{"formula": "La2Ni4SnAs3", "sg": "No. 115", "xc": "DFT (r2SCAN)", "occupation n_4p per As atom": 3.7, "As 4p-band center vs. EF (occupied states) [eV]": -4.03}
{"formula": "Sr4GeP4", "sg": "P42/nmc", "xc": "r²SCAN+rVV10", "occupation n_4s per Ge atom": 1.2, "Ge 4s-band center vs. VBM (occupied states) [eV]": -9.80, "occupation n_4p per Ge atom": 2.6, "occupation n_3p per P atom": 4.5, "P 3p-band center vs. VBM (occupied states) [eV]": -1.54}
{"formula": "CaGaNpCl6", "sg": "P-31c", "xc": "r²SCAN+U", "occupation n_3p per Cl atom": 5.5, "Cl 3p-band center vs. VBM (occupied states) [eV]": -3.09}
{"formula": "CoC8O4F4·4H2O", "sg": "No. 2", "xc": "r²SCAN+U+rVV10", "occupation n_2p per O atom": 4.9, "O 2p-band center vs. VBM (occupied states) [eV]": -4.07, "occupation n_2p per F atom": 5.2, "F 2p-band center vs. VBM (occupied states) [eV]": -6.21}
{"formula": "Sc5CoPt2In2", "sg": "No. 127", "xc": "DFT (r2SCAN)", "occupation n_5s per In atom": 1.2, "In 5s-band center vs. EF (occupied states) [eV]": -5.71, "occupation n_5p per In atom": 2.5, "In 5p-band center vs. EF (occupied states) [eV]": -2.57}
{"formula": "LaPtSn2", "sg": "No. 63", "xc": "DFT (r2SCAN)", "occupation n_5d per La atom": 2.2, "La 5d-band center vs. EF (occupied states) [eV]": -2.53, "occupation n_4f per La atom": 0.2, "La 4f-band center vs. EF (occupied states) [eV]": -1.77, "occupation n_5d per Pt atom": 9.0, "Pt 5d-band center vs. EF (occupied states) [eV]": -3.76}
{"formula": "MgZn2O3", "sg": "Cc", "xc": "DFT (r2SCAN)", "occupation n_3d per Zn atom": 9.9, "Zn 3d-band center vs. VBM (occupied states) [eV]": -4.33, "occupation n_2p per O atom": 5.4, "O 2p-band center vs. VBM (occupied states) [eV]": -2.52}
{"formula": "Hg5In2Se8", "sg": "No. 119", "xc": "r²SCAN+rVV10", "occupation n_5d per Hg atom": 9.9, "Hg 5d-band center vs. VBM (occupied states) [eV]": -6.45, "occupation n_5s per In atom": 1.0, "In 5s-band center vs. VBM (occupied states) [eV]": -6.11, "occupation n_5p per In atom": 1.6, "occupation n_4p per Se atom": 4.8}
{"formula": "Ti6RhZn", "sg": "No. 200", "xc": "DFT (r2SCAN)", "occupation n_3d per Ti atom": 3.0, "Ti 3d-band center vs. EF (occupied states) [eV]": -1.34, "occupation n_4d per Rh atom": 8.3, "Rh 4d-band center vs. EF (occupied states) [eV]": -2.95, "occupation n_3d per Zn atom": 9.9, "Zn 3d-band center vs. EF (occupied states) [eV]": -7.12}
{"formula": "Sr4Cu3Mn2O4S4", "sg": "Ibam", "xc": "DFT (r2SCAN)", "occupation n_3d per Cu atom": 9.8, "Cu 3d-band center vs. EF (occupied states) [eV]": -2.40, "occupation n_3d per Mn atom": 5.1, "Mn 3d-band center vs. EF (occupied states) [eV]": -3.75, "occupation n_2p per O atom": 5.2, "O 2p-band center vs. EF (occupied states) [eV]": -4.50}
{"formula": "LaScAg", "sg": "No. 129", "xc": "DFT (r2SCAN)", "occupation n_5d per La atom": 2.4, "La 5d-band center vs. EF (occupied states) [eV]": -1.02, "occupation n_4f per La atom": 0.1, "La 4f-band center vs. EF (occupied states) [eV]": -1.18, "occupation n_3d per Sc atom": 1.8, "Sc 3d-band center vs. EF (occupied states) [eV]": -1.17}
{"formula": "Fe6Ge2C", "sg": "No. 123", "xc": "DFT (r2SCAN)", "occupation n_2p per C atom": 3.6, "C 2p-band center vs. EF (occupied states) [eV]": -5.39}